Calculated properties

formula; symmetry; system; functional; result
Al2Pt2LaSc; P-3m1; at 4 GPa; MACE-MPA-0 (machine-learned potential); lowest optical phonon at the zone centre (negative if imaginary) 68.85 cm⁻¹
YFe2GeSi; I4mm; +1.5% biaxial strain in the (001) plane; PBEsol; lowest optical phonon at the zone centre (negative if imaginary) 143.6 cm⁻¹
AlCuMg2; Amm2; -; HSE06; lowest optical phonon at the zone centre (negative if imaginary) 108.2 cm⁻¹
1T-PdSe2; P-3m1; -; vdW-DF2; lowest optical phonon at the zone centre (negative if imaginary) 108.3 cm⁻¹
ordered CuIn0.5Ga0.5S2; I-42m; -; PBEsol; "lowest optical phonon at the zone centre (negative if imaginary) 70.25 cm⁻¹; mean lattice thermal conductivity at 300 K 10.69 W/(m K); lattice thermal conductivity across the c axis at 300 K 11.28 W/(m K); lattice thermal conductivity along the c axis at 300 K 9.521 W/(m K); mean lattice thermal conductivity at 300 K with a single isotope of each element 10.78 W/(m K)"
CaCl2-type GeO2; -; at 4.5 GPa; PBEsol; lowest optical phonon at the zone centre (negative if imaginary) 139.0 cm⁻¹
SnO; Pmn21; +1.5% shear strain between [100] and [010]; rVV10; lowest optical phonon at the zone centre (negative if imaginary) 94.19 cm⁻¹
NiCoGe4; R-3m; -; MACE-MPA-0 (machine-learned potential); lowest optical phonon at the zone centre (negative if imaginary) 70.06 cm⁻¹
MnHf2; I4/mmm; -; PBEsol; lowest optical phonon at the zone centre (negative if imaginary) 83.39 cm⁻¹
CrMoN; P4/nmm; on the lattice of NbCrN; MACE-MPA-0 (machine-learned potential); lowest optical phonon at the zone centre (negative if imaginary) 82.47 cm⁻¹
TiBa2OS3; Immm; -; r2SCAN; lowest optical phonon at the zone centre (negative if imaginary) -430.1 cm⁻¹
Ga5InSb6; R3; -; PET-MAD-S 1.6 (machine-learned potential); lowest optical phonon at the zone centre (negative if imaginary) 45.31 cm⁻¹
ZrAg3NaSe4; P-43m; -; PBEsol; "lowest optical phonon at the zone centre (negative if imaginary) 39.12 cm⁻¹; mean electronic relative permittivity 5.995; long-wavelength refractive index (mean over directions) 2.449; birefringence (extraordinary less ordinary index) 0.000"
Mo3Nb; Fm-3m; -; rev-vdW-DF2; lowest optical phonon at the zone centre (negative if imaginary) 214.3 cm⁻¹
ordered W0.5Mo0.5S2; P-6m2; -2% uniaxial strain along [11-20]; PET-OMAD-S+D3(BJ) (machine-learned potential); lowest optical phonon at the zone centre (negative if imaginary) 35.19 cm⁻¹
Cd6SeTe5; Pmm2; -; r2SCAN; "lowest optical phonon at the zone centre (negative if imaginary) 25.96 cm⁻¹; mean lattice thermal conductivity at 300 K 4.220 W/(m K); mean lattice thermal conductivity at 300 K with a single isotope of each element 4.268 W/(m K)"